Calculated properties

When substitutional Se on the S site in a freestanding puckered GeS monolayer is calculated with HSE06 (remark: a lower bound, as the guest's own compounds aren't counted; not checked against measurements), the defect formation energy in the neutral charge state, Ge-rich limit, elemental solid Se reference is -0.33 eV and the defect formation energy in the neutral charge state, S-rich limit, elemental solid Se reference is 0.11 eV.
We ran r2SCAN+rVV10 on substitutional C on the Te sublattice next to an adjacent V_Te in the same Te sublayer of unsupported monolayer 2H-MoTe2 (remark: not checked against measurements) and found that its formation energy when neutral (from graphite and solid Te) is 5.04 eV.
We ran r2SCAN+rVV10 on substitutional F at the S site in a freestanding 2H-WS2 monolayer under a compressive biaxial strain of 2% (remark: a lower bound, as the guest's own compounds aren't counted; not checked against measurements) and found that its E^f(q = 0) at the W-rich limit, F chemical potential set by gaseous F2 is -1.63 eV and its E^f(q = 0) at the S-rich limit, F chemical potential set by gaseous F2 is -0.38 eV.
When In_ad on free-standing ML GaSe is calculated with r2SCAN+rVV10 (remark: not checked against measurements), the formation energy in the neutral charge state (μ_In from bulk In) is 1.81 eV.